Calculated properties

Calculations on MgPt2Ga2 in Pmmn with r2SCAN yield a cell volume per atom of 16.7 Å3/atom.